When Ti5VO10 [Amm2] is calculated with DFT-HSE06, the maximum site-projected spin moment is 1.694 μ_B.

When ZrScHg6 [P-6m2] is calculated with DFT-PBEsol, the density of states N(E) averaged over approximately EF ± 0.4 eV is 0.514 states/eV per atom.

We ran DFT-HSE06 on a neutral Al antisite on the Ga site (next to 4 As) in Ga2Al2As3Sb [R3m] (supercell size: 32 atoms) and found that its calculated max. energy gap near EF is 0.521 eV and its calculated HOMO-LUMO gap is 0.521 eV.

When a (110)-oriented surface of tetrataenite (NiFe) (8.9-Å-thick slab) is calculated with DFT-PBE, the E_vac − EF is 4.55 eV.

We ran SevenNet-0 (machine-learned potential) on YScTaNbO8 [P2] and found that its polycrystalline transverse sound velocity is 2.869 km s⁻¹ and its θD from elastic constants is 411.8 K.

We ran PET-OMat-S+D3(BJ) (machine-learned potential) on In2Al2P3As [Pm] and found that its mean atomic volume is 23.4 Å³ per atom.

We ran DFT-r2SCAN on a (100)-oriented surface of ordered PtGe0.5Si0.5 [Pmn21] (3.6-Å-thick slab) and found that its density of states N(E) averaged over approximately EF ± 0.2 eV is 0.533 states/eV per atom.

When a neutral P-on-Al antisite in GaAlNP [R3m] (28-atom cell) is calculated with DFT-PBE, the largest displacement of a host atom is 0.206 Å.

We ran DFT-PBE on GaBAl6N8 [Cm] and found that its ρ_calc is 3.622 g/cc, its average nearest-neighbor distance ⟨dNN⟩ is 1.821 Å, its lattice parameter a is 11.21 Å, its cell parameter along the b axis is 3.077 Å, its length of lattice vector c is 10.67 Å and its conventional unit cell angle β is 117.9 degrees.

When Li6O2ClBr [P4/mmm] is calculated with DFT-r2SCAN, the calculated max. energy gap near EF is 5.373 eV and the calculated HOMO-LUMO gap is 5.373 eV.

When a (110)-oriented surface of V2MnCo [P4/mmm] (4.0-Å-thick slab) is calculated with MACE-MPA-0 (machine-learned potential), the surface energy is 2.10 J/m².

We ran DFT (LDA) on SrHfO2F2 [R3m] and found that its calculated E_gap is 4.58 eV.

We ran DFT-r2SCAN on a La atom occupying a Sr lattice site in SrAg2 [Imma] (25% La substitution) and found that its lattice parameter a is 4.807 Å, its cell parameter along the b axis is 7.678 Å, its length of lattice vector c is 8.226 Å, its doped-site bond distance d_avg, averaged over the 16 nearest neighbours is 3.552 Å and its atomic volume change ΔΩ/Ω0 is -1.031 %.

We ran RPBE on ordered NiGe0.5Si0.5 [P21/m] (remark: doubtful: it includes the strain energy of another functional's geometry) and found that its ΔHf is -0.31 eV/atom.

When a (10-10)-oriented surface of Ni2Ge [P63/mmc] (14.0-Å-thick slab) is calculated with DFT-PBE, the surface energy is 1.54 J/m².

We ran PBE+D3 on Ga2BSbP2 [P1] and found that its electron band mass is 0.26 mₑ.

When YInAlGaO6 [R3] is calculated with DFT-r2SCAN, the mean atomic volume is 10.7 Å³ per atom.

We ran DFT-PBE on a W atom occupying a Nb lattice site in Nb2AlC MAX phase [P63/mmc] (1 out of 16) and found that its density of states N(E) averaged over approximately EF ± 0.4 eV is 0.373 states/eV per atom.

We ran rev-vdW-DF2 on NbHfSe2Te2 [P2/m] and found that its lattice parameter a is 6.366 Å, its cell parameter along the b axis is 3.668 Å, its length of lattice vector c is 6.578 Å, its ρ_calc is 7.406 g/cc, its average nearest-neighbor distance ⟨dNN⟩ is 2.699 Å and its conventional unit cell angle β is 92.28 degrees.

When a (001)-oriented surface of MnP-type NiSi (8.4-Å-thick slab) is calculated with DFT-PBE, the surface energy is 1.84 J/m².

We ran DFT (LDA) on Hf3TaNb2N6 [P3m1] and found that its ΔHf is -1.76 eV/atom.

When a neutral vacant Pb site in matlockite PbFCl (24-atom supercell, referenced to the pure elements) is calculated with SevenNet-l3i5 (machine-learned potential), the E_f is 5.23 eV.

We ran DFT-PBEsol on a (10-10)-oriented surface of NiAs-type PtSn [P63/mmc] (10.7-Å-thick slab) and found that its surface energy is 1.08 J/m².

We ran DFT-PBE on W2MoN3 [P-6m2] and found that its density of states N(E) averaged over approximately EF ± 0.4 eV is 0.520 states/eV per atom.